Computed values

## tetragonal Al4 Ir1 Rh1 (space group #139)
GGA-PBE results
lattice constant a: 6.053 Å
lattice constant c: 5.630 Å

## cubic Li3Bi (space group Fm-3m), In substituting for Li (next to 4 Bi and 4 Li), 4.17% In
GGA-PBEsol results
lattice constant a: 6.772 Å
mean distance from the doped site to its 8 nearest neighbours: 3.031 Å
change in volume per atom: 4.434 %

## CuPt-type GaAs0.5Sb0.5, Ge-on-As substitution (Ge_{As}), on 1 of 7 sublattice sites
r²SCAN results
lattice constant a: 4.161 Å
lattice constant c: 20.61 Å
mean distance from the doped site to its 4 nearest neighbours: 2.456 Å
change in volume per atom: -0.217 %

## alpha-tungsten(VI) oxide (space group #129), Ta-on-W substitution (Ta_{W}), doped at 1 in 8, biaxially strained by -1% in the (001) plane
GGA-PBEsol results
lattice constant a: 5.284 Å
lattice constant c: 3.967 Å
mean distance from the doped site to its 5 nearest neighbours: 1.916 Å
change in volume per atom: 0.254 %

## Fe2CoNi (space group P4/mmm), Li substituting for Ni, 25% Li
DFT-LDA results
lattice constant a: 2.823 Å
lattice constant c: 5.296 Å
mean distance from the doped site to its 14 nearest neighbours: 2.560 Å
change in volume per atom: -0.322 %

## tetragonal Ag1 As2 Ca1 Co1 (space group #119), Pd-on-Co substitution (Pd_{Co}), on 1 of 6 sublattice sites
GGA-PBE results
lattice constant a: 4.219 Å
lattice constant c: 10.86 Å
mean distance from the doped site to its 4 nearest neighbours: 2.732 Å
change in volume per atom: 0.999 %

## ThCr2Si2-type LaPd2As2
r²SCAN results
lattice constant a: 4.337 Å
lattice constant c: 10.40 Å

## Ga5AlAs6 (space group P3m1), Hg substituting for Ga (site 5 of 5), 1 in 15
r²SCAN results
lattice constant a: 4.006 Å
lattice constant c: 19.86 Å
mean distance from the doped site to its 4 nearest neighbours: 2.602 Å
change in volume per atom: 1.083 %

## tetragonal LiFeAs (lithium iron arsenide) (space group #129), Mg-on-Li substitution (Mg_{Li}), on 1 of 8 sublattice sites
GGA-PBE results
remark: doubtful
lattice constant a: 3.792 Å
lattice constant c: 6.149 Å
mean distance from the doped site to its 9 nearest neighbours: 2.788 Å
change in volume per atom: 1.132 %

## rhombohedral As1 Ga2 N1 (space group #160), Sb-on-As substitution (Sb_{As}), on 1 of 7 sublattice sites
GGA-PBEsol results
lattice constant a: 3.590 Å
lattice constant c: 18.25 Å
mean distance from the doped site to its 4 nearest neighbours: 2.514 Å
change in volume per atom: 2.060 %

## hexagonal AgCoO2 (silver cobalt oxide) (space group #194)
GGA-PBE results
lattice constant a: 2.892 Å
lattice constant c: 24.81 Å

## orthorhombic Nb1 O5 Ta1 (space group #25), N-on-O substitution (N_{O}) (site 3 of 6), dopant: N, 10%
GGA-PBEsol results
lattice constant a: 3.835 Å
lattice constant b: 13.00 Å
lattice constant c: 3.921 Å
mean distance from the doped site to its 2 nearest neighbours: 1.984 Å
change in volume per atom: 0.932 %

## rhombohedral Ca1 F6 Sn1 (space group #148)
GGA-PBE results
lattice constant a: 5.893 Å
lattice constant c: 14.82 Å

## tetragonal Ba2 Cl1 F2 I1 (space group #99)
GGA-PBEsol results
lattice constant a: 4.406 Å
lattice constant c: 8.087 Å
density: 5.025 g/cm³
mean distance to the nearest neighbour: 2.868 Å
mean distance from Cl to its 8 nearest neighbours: 3.265 Å

## NaLiTaNbO6 (space group R3), Ni substituting for Li, 1 in 4
GGA-PBE results
lattice constant a: 5.388 Å
lattice constant c: 13.96 Å
mean distance from the doped site to its 6 nearest neighbours: 2.200 Å
change in volume per atom: 0.065 %

## orthorhombic Ag2 Cl4 Li1 Na1 (space group #25), Pb-on-Li substitution (Pb_{Li}), on 1 of 4 sublattice sites
GGA-PBEsol results
lattice constant a: 4.006 Å
lattice constant b: 5.446 Å
lattice constant c: 7.567 Å
mean distance from the doped site to its 6 nearest neighbours: 2.971 Å
change in volume per atom: 3.864 %